Calculated properties

Compound; Space group; Case; Functional; Remark; Result
alpha-Al₂O₃; R3̄c; substitutional C on the O site neighboring substitutional Hf on the Al site, charge +1, atom: C with 1 O at 1.73 Å, 3 Al at 1.97 to 2.01 Å and 1 Hf at 2.17 Å, part of the defect; PBEsol ΔSCF on r2SCAN geometries; "such values missed their lab check; less sure, as charge may have moved towards the hole"; C 1s binding energy minus that of carbon substituting for aluminum in charge state +1 -7.74 eV
hydroxylated wurtzite ZnO(0001) (5.6 bridging OH/nm²); -; "C atom (in CHO; bonded to H and O, and to O of the surface) of reacted HCOOH (split into OH (on Zn) and CHO (on O and Zn)), surface concentration Γ = 0.92 nm⁻²"; PBEsol ΔSCF on r2SCAN+rVV10 geometries; "not checked against measurements; the slab has an unscreened polarization field; other products may be lower; less sure, as electrons probably drifted into a level that the hole pulls down"; C 1s XPS chemical shift with respect to C bound to H and 2 O in gas-phase HCOOH -3.83 eV
amorphous SiO₂ with surface densities of 2.1 OSi(CH3)3 and 2.1 OH per nm²; -; "C atom (in CO; bonded to O, and to C and Si of the surface) of reacted CO (turned into C2H3O (with CH3 from the slab, on Si)), surface concentration Γ = 0.69 nm⁻²"; r2SCAN ΔSCF on r2SCAN+rVV10 geometries; "not checked against measurements; one small patch, and a learned potential made the glass; the surface is metastable, as it has a lower form; other products may be lower; less sure, as electrons probably drifted into a level that the hole pulls down"; "C 1s binding energy minus that of C bonded to O in gaseous CO -4.75 eV; electronic relaxation part of the carbon 1s XPS shift, referenced to C attached to O in CO vapour -3.42 eV"
clean Rh(111) surface; -; "C atom (in CO; bonded to O, and to Rh of the surface) of reacted Cr(CO)6 (split into C4CrO4 (on Rh) and 2 × CO (on Rh)), surface concentration Γ = 1.01 nm⁻²"; RPBE ΔSCF on r2SCAN+rVV10 geometries; "not checked against measurements; other products may be lower"; C 1s BE shift (adsorbate-free surface WF added, ref. C bound to O and Cr in Cr(CO)₆ gas) -2.44 eV
bare Ta(110); -; "C atom (in C6H18N3Ti; bonded to 3 H and N; C-N 1.47 Å; one of 5 alike) of the adsorbed product of the step Ti(NMe2)4 → Ti(NMe2)3* + NMe2*, coverage 0.81 per nm²"; RPBE ΔSCF on r2SCAN+rVV10 geometries; "not checked against measurements; the product may have lower forms"; core-level C 1s binding-energy shift (relative to C bonded to 3 H and N in gaseous Ti(NMe2)4, a mean over 8 such atoms, after adding the adsorbate-free surface's work function) -0.51 eV
clean (001)-oriented monoclinic HfO₂ surface; -; "C atom (in C5HF6O2; bonded to O and 2 C, and to O of the surface) of reacted hexafluoroacetylacetone (enol) (split into C5HF6O2 (on Hf and O) and H (on O)), surface concentration Γ = 0.95 nm⁻²"; r2SCAN ΔSCF on r2SCAN+rVV10 geometries; "not checked against measurements; the surface is metastable, as it has a lower form; other products may be lower"; "chemical shift in C 1s binding energy against C bonded to O and 2 C in gaseous 1,1,1,5,5,5-hexafluoro-2,4-pentanedione (bonds of 1.23, 1.43 and 1.54 Å to heavy atoms) -0.56 eV; initial-state part of the C 1s shift (relative to C bonded to O and 2 C in gaseous Hhfac, 1.23, 1.43 and 1.54 Å from its heavy neighbours) 0.68 eV; final-state (screening) part of the C 1s shift (relative to C bonded to O and 2 C in gaseous Hhfac, 1.23, 1.43 and 1.54 Å from its heavy neighbours) -1.24 eV"
clean GaN(101̄0); -; "C atom (bonded to 3 H and C; one of 2 alike) of intact adsorbed AlMe2(OiPr), surface concentration Γ = 1.01 nm⁻²"; HSE06 ΔSCF on r2SCAN+rVV10 geometries; "not checked against measurements; at best metastable, as a reacted form is lower"; C 1s binding energy shift relative to C bonded to 3 H and C in gas-phase AlMe2(OiPr) -0.80 eV
structurally distorted (100)-oriented cubic TaN with a bare surface; -; C atom (bonded to H, 2 C and Pt) of intact adsorbed Pt(MeCp)Me3, surface concentration Γ = 0.65 nm⁻²; r2SCAN ΔSCF on r2SCAN+rVV10 geometries; "not checked against measurements; the thin slab distorts; the surface is metastable, as it has a lower form; partly dissociated, with a bond stretched by over 18%; the slab is probably too thin, so it may be 0.4 eV off"; "core-level C 1s binding-energy shift (relative to C bonded to H, 2 C and Pt in gaseous Pt(MeCp)Me3, 1.42, 1.43 and 2.33 Å from its heavy neighbours, after adding the adsorbate-free surface's work function) -1.81 eV; initial-state part of the C 1s shift (relative to C bonded to H, 2 C and Pt in gaseous Pt(MeCp)Me3, 1.42, 1.43 and 2.33 Å from its heavy neighbours, after adding the adsorbate-free surface's work function) -0.08 eV; final-state (screening) part of the C 1s shift (relative to C bonded to H, 2 C and Pt in gaseous Pt(MeCp)Me3, 1.42, 1.43 and 2.33 Å from its heavy neighbours, after adding the adsorbate-free surface's work function) -1.73 eV"
bare h-La₂O₃(0001); -; "C atom (in C5H7O2; bonded to O and 2 C; one of 2 alike) of reacted acetylacetone (enol) (split into C5H7O2 (on La) and H (on O)), surface concentration Γ = 0.83 nm⁻²"; PBEsol ΔSCF on r2SCAN+rVV10 geometries; "not checked against measurements; other products may be lower; a little less sure, as it converged slowly"; ΔBE of C 1s with respect to C bonded to O and 2 C in isolated acetylacetone (C-O 1.25 Å, C-C 1.43 to 1.50 Å) -1.20 eV
bare TiSi₂ (001) substrate (C54 phase); -; "C atom (in C3H8N; bonded to 2 H, N and C) of reacted Ti(NEtMe)4 (split into C9H24N3Ti (on Si and Ti) and C3H8N (on Ti)), surface concentration Γ = 0.64 nm⁻²"; RPBE ΔSCF on r2SCAN+rVV10 geometries; "not checked against measurements; the thin slab distorts; the surface is metastable, as it has a lower form; other products may be lower"; core-level C 1s binding-energy shift (relative to C bonded to 2 H, N and C in gaseous Ti(NEtMe)4, after adding the adsorbate-free surface's work function) -1.54 eV
bare In0.5Ga0.5As(110); -; C atom (bonded to 2 C and N) of intact adsorbed aniline, coverage 0.69 per nm²; HSE06 ΔSCF on r2SCAN+rVV10 geometries; "not checked against measurements; the alloy is an ordered stand-in; less sure, as electrons probably drifted into a level that the hole pulls down"; C 1s binding energy shift vs. C bound to N and 2 C in gaseous aniline -0.31 eV
4H-SiC; -; substitutional Al on the Si site neighboring a C-on-Si antisite, 4H polytype, charge -1, on the Si site with 4 C at 1.88 to 1.89 Å, atom: C with 4 C at 1.63 to 1.69 Å, part of the defect; r2SCAN ΔSCF; such values missed their lab check; "C 1s BE shift referenced to the mean over C sites in the pristine host 2.94 eV; initial-state contribution to the C 1s core-level shift relative to the average over C sites in the perfect crystal 3.12 eV; screening contribution to the C 1s binding-energy shift vs. the carbon site average in the pristine crystal -0.18 eV"
pristine β-Ga₂O₃(010); -; "C atom (in C4H10Ga; bonded to 2 H, C and Ga; C-C 1.53 Å, C-Ga 1.96 Å) of reacted GaEt3 (split into C4H10Ga (on O) and C2H5 (on Ga)), surface concentration Γ = 0.73 nm⁻²"; r2SCAN ΔSCF on r2SCAN+rVV10 geometries; "not checked against measurements; the surface is metastable, as it has a lower form; other products may be lower"; "core-level C 1s binding-energy shift relative to C bonded to 2 H, C and Ga in gaseous GaEt3 0.12 eV; initial-state contribution to ΔE_B(C 1s) relative to C bonded to 2 H, C and Ga in gas-phase Ga(C2H5)3 1.14 eV; final-state (screening) part of the C 1s shift (relative to C bonded to 2 H, C and Ga in gaseous GaEt3) -1.02 eV"
clean Ti(0001) surface; -; C atom (bonded to 6 Ti of the surface) of reacted Mo(CO)6 (split into C4MoO4 (on Ti), C (on Ti), O (on Ti) and CO (on Ti)), surface concentration Γ = 0.84 nm⁻²; PBEsol ΔSCF on r2SCAN+rVV10 geometries; "not checked against measurements; other products may be lower"; C 1s core-level shift (work function of the adsorbate-free surface added) with respect to C bound to O and Mo in gaseous molybdenum hexacarbonyl -6.66 eV
clean Cu(111) surface; -; "C atom (in CO; bonded to O, and to 3 Cu of the surface; one of 2 alike) of the adsorbed product of the step Co(C5H5)(CO)* → Co(C5H5)* + CO* (earlier: CoCp(CO)2 dissociates at its bond to CO), surface concentration Γ = 1.14 nm⁻²"; PBEsol ΔSCF on r2SCAN+rVV10 geometries; "not checked against measurements; may be in another magnetic state; the product may have lower forms"; C 1s binding energy plus the adsorbate-free surface's work function, minus the 1s binding energy of C bonded to O and Co in gas-phase CoCp(CO)2 -2.18 eV
ruthenium (0001) bearing a complete H adlayer in the fcc positions; -; "C atom (in C16H41HfN4, which has no bond to the surface; bonded to 3 H and C; one of 8 alike) of reacted Hf(NEt2)4 (turned into C16H41HfN4 (with H from the slab, with no bond to the surface)), surface concentration Γ = 0.63 nm⁻²"; r2SCAN ΔSCF on r2SCAN+rVV10 geometries; "not checked against measurements; other products may be lower; the hole is probably overscreened in this small cell"; "core-level C 1s binding-energy shift (relative to C bonded to 3 H and C in gaseous Hf(NEt2)4, after adding the adsorbate-free surface's work function) 0.25 eV; final-state (screening) part of the C 1s shift (relative to C bonded to 3 H and C in gaseous Hf(NEt2)4, after adding the adsorbate-free surface's work function) -1.32 eV"
OH-terminated m-ZrO₂(1̄11) (4.5 bridging OH nm⁻²); -; "C atom (bonded to 3 H and Si; one of 3 alike) of intact adsorbed SiMe3(OEt), surface concentration Γ = 0.75 nm⁻²"; HSE06 ΔSCF on r2SCAN+rVV10 geometries; "not checked against measurements; a bond of the surface opens"; core-level C 1s binding-energy shift (relative to C bonded to 3 H and Si in gaseous SiMe3(OEt)) -0.20 eV
clean NiSi(010) slab (Miller indices referred to the Pnma cell with b shortest); -; "C atom (bonded to 3 H and Si; one of 3 alike) of intact adsorbed SiMe3(NMe2), surface concentration Γ = 0.89 nm⁻²"; r2SCAN ΔSCF on r2SCAN+rVV10 geometries; "not checked against measurements; the thin slab distorts; the surface is metastable, as it has a lower form"; core-level C 1s binding-energy shift (relative to C bonded to 3 H and Si in gaseous SiMe3(NMe2), after adding the adsorbate-free surface's work function) -0.45 eV
clean Mo(110) surface; -; "C atom (bonded to N and 3 C; one of 2 alike) of intact adsorbed Mo(NtBu)2(NMe2)2, surface concentration Γ = 0.65 nm⁻²"; PBEsol ΔSCF on r2SCAN+rVV10 geometries; "not checked against measurements; at best metastable, as a reacted form is lower"; core-level C 1s binding-energy shift (relative to C bonded to N and 3 C in gaseous Mo(NtBu)2(NMe2)2, after adding the adsorbate-free surface's work function) -0.26 eV
clean (111) facet of bixbyite-structured In₂O₃; -; C atom (bonded to 3 H and C) of intact adsorbed acetic acid, surface concentration Γ = 0.56 nm⁻²; HSE06 ΔSCF on r2SCAN+rVV10 geometries; "not checked against measurements; at best metastable, as a reacted form is lower"; C 1s core-level shift (CLS) from the line of C with bonds to 3 H and to C in gas-phase AcOH -2.50 eV
pristine β-Si₃N₄(101̄0); -; "C atom (in C6H6N; bonded to H and 2 C, and to Si of the surface) of reacted aniline (split into C6H6N (on Si) and H (on N)), surface concentration Γ = 0.76 nm⁻²"; PBEsol ΔSCF on r2SCAN+rVV10 geometries; "not checked against measurements; other products may be lower; less sure, as electrons probably drifted into a level that the hole pulls down"; core-level C 1s binding-energy shift (relative to C bonded to H and 2 C in gaseous aniline, C-C 1.39 to 1.40 Å) 1.51 eV
surface-hydroxylated anatase TiO₂(001) (4.7 OH_t/nm²); -; "C atom (bonded to H, 2 C and Hf; one of 5 alike) of intact adsorbed HfCp(NMe2)3, surface concentration Γ = 0.78 nm⁻²"; r2SCAN ΔSCF on r2SCAN+rVV10 geometries; "not checked against measurements; the real surface's full reconstruction is left out; at best metastable, as a reacted form is lower"; "BE(C 1s) − BE(C 1s of C bonded to H, 2 C and Hf in gaseous HfCp(NMe2)3) 0.28 eV; initial-state part of the C 1s shift (relative to C bonded to H, 2 C and Hf in gaseous HfCp(NMe2)3) 1.16 eV; screening contribution to the C 1s CLS vs. C bonded to H, 2 C and Hf in gas-phase CpHf(NMe2)3 -0.88 eV"
OH-terminated bixbyite Y₂O₃(111) with a bridging OH density of 3.1 nm⁻²; -; "C atom (in C2H3O2; bonded to 3 H and C) of reacted acetic acid (split into C2H3O2 (on Y) and H (on O)), surface concentration Γ = 0.52 nm⁻²"; r2SCAN ΔSCF on r2SCAN+rVV10 geometries; "not checked against measurements; other products may be lower"; "C 1s core-level shift (CLS) from the line of C with bonds to 3 H and to C in gas-phase AcOH -1.64 eV; initial-state contribution to the C 1s core-level shift relative to C bonded to 3 H and C in gas-phase AcOH -0.53 eV; C 1s BE shift due to final-state effects (ref. C bound to 3 H and C in AcOH vapour) -1.11 eV"
SiO₂ on the basal planes of 4H-SiC; -; "C atom (bonded to 3 Si at 1.78 Å; 2.0 Å from the defect's centre; 3.2 Å into the 4H-SiC from the interface at the C face (000-1) of 4H-SiC) at a Si vacancy (charge -3; spin moment 1 μB; 3.8 Å into the 4H-SiC from the interface at the C face (000-1) of 4H-SiC) in a stack"; HSE06 ΔSCF; "atoms' shifts narrowly missed their lab check; one small model of the interface; the mean of any spin-split line"; C 1s CLS vs. the same atom with the defect absent -3.22 eV
Ir(111)-(2×2) with 0.25 ML of O in fcc sites; -; "C atom (bonded to 3 H and C; one of 2 alike) of intact adsorbed acetylacetone (enol), surface concentration Γ = 0.98 nm⁻²"; RPBE ΔSCF on r2SCAN+rVV10 geometries; "not checked against measurements; a bond of the surface opens"; core-level C 1s binding-energy shift (relative to C bonded to 3 H and C in gaseous Hacac, a mean over 2 such atoms, after adding the adsorbate-free surface's work function) -1.23 eV
clean Pt(111) surface; -; "C atom (in C3NiO3; bonded to O and Ni, and to Pt of the surface; one of 2 alike) of the adsorbed product of the step Ni(CO)4 → Ni(CO)3* + CO*, surface concentration Γ = 0.94 nm⁻²"; RPBE ΔSCF on r2SCAN+rVV10 geometries; "not checked against measurements; the program warned about the relaxation's electronic state; the product may have lower forms"; C 1s BE shift (adsorbate-free surface WF added, ref. C bound to O and Ni in Ni(CO)₄ gas) -2.32 eV
hydroxylated rutile SnO2(110), with 4.7 terminal OH and 4.7 bridging OH per nm²; -; "C atom (in C2H5Zn; bonded to 2 H, C and Zn) of the adsorbed product of the step O-H* + ZnEt2 → O-ZnEt* + C2H6, coverage 0.78 per nm²"; r2SCAN ΔSCF on r2SCAN+rVV10 geometries; "not checked against measurements; the product may have lower forms"; "C 1s CLS relative to C bonded to 2 H, C and Zn in gas-phase DEZ -0.66 eV; initial-state C 1s CLS relative to C bonded to 2 H, C and Zn in gas-phase DEZn 0.44 eV; final-state (screening) part of the C 1s shift (relative to C bonded to 2 H, C and Zn in gaseous ZnEt2) -1.10 eV"
clean Co(0001) surface; -; "C atom (in C6H5S; bonded to H and 2 C, and to Co of the surface; C-C 1.43 to 1.44 Å, C-surface Co 2.32 Å; one of 2 alike) of reacted PhSH (split into C6H5S (on Co) and H (on Co)), surface concentration Γ = 1.19 nm⁻²"; PBEsol ΔSCF on r2SCAN+rVV10 geometries; "not checked against measurements; other products may be lower"; core-level C 1s binding-energy shift (relative to C bonded to H and 2 C in gaseous PhSH, C-C 1.39 to 1.40 Å, after adding the adsorbate-free surface's work function) -0.52 eV
clean AlN(101̄0); -; "C atom (in C9H17HfN2; bonded to 3 H and N; 2.7 Å above the adsorbate-free surface's top heavy atom; one of 2 alike) of reacted HfCp(NMe2)3 (split into C9H17HfN2 (on Al and N) and C2H6N (on Al)), surface concentration Γ = 0.59 nm⁻²"; HSE06 ΔSCF on r2SCAN+rVV10 geometries; "not checked against measurements; other products may be lower"; C 1s core-level shift (CLS) from the C site with 3 H and one N as bonded neighbors in gas-phase Hf(C5H5)(NMe2)3 -0.39 eV
Si(100)-(2×1) with two Br atoms per dimer, one at each end; -; "C atom (in CH3; bonded to 3 H, and to Si of the surface) of reacted InMe3 (split into C2H6BrIn (with Br from the slab, with no bond to the surface) and CH3 (on Si)), surface concentration Γ = 0.85 nm⁻²"; HSE06 ΔSCF on r2SCAN+rVV10 geometries; "not checked against measurements; other products may be lower"; C 1s XPS chemical shift vs. gas-phase In(CH3)3 (C bonded to 3 H and In) -0.81 eV
clean W(110) surface; -; "C atom (in C4H10AlO; bonded to 3 H and C; one of 2 alike) of the adsorbed product of the step AlMe2(OiPr) → AlMe(OiPr)* + Me*, surface concentration Γ = 0.88 nm⁻²"; r2SCAN ΔSCF on r2SCAN+rVV10 geometries; "not checked against measurements; the product may have lower forms"; "core-level C 1s binding-energy shift (relative to C bonded to 3 H and C in gaseous AlMe2(OiPr), after adding the adsorbate-free surface's work function) -0.42 eV; initial-state part of the C 1s shift (relative to C bonded to 3 H and C in gaseous AlMe2(OiPr), after adding the adsorbate-free surface's work function) 1.47 eV; final-state (screening) part of the C 1s shift (relative to C bonded to 3 H and C in gaseous AlMe2(OiPr), after adding the adsorbate-free surface's work function) -1.89 eV"
bare TiN(100); -; "C atom (in C4H12NSi; bonded to 3 H and C; one of 2 alike) of the adsorbed product of the step SiH2(NEt2)2 → SiH2(NEt2)* + NEt2*, coverage 0.86 per nm²"; RPBE ΔSCF on r2SCAN+rVV10 geometries; "not checked against measurements; the program warned about the relaxation's electronic state; the product may have lower forms; the hole is probably overscreened in this small cell"; core-level C 1s binding-energy shift (relative to C bonded to 3 H and C in gaseous SiH2(NEt2)2, after adding the adsorbate-free surface's work function) -1.39 eV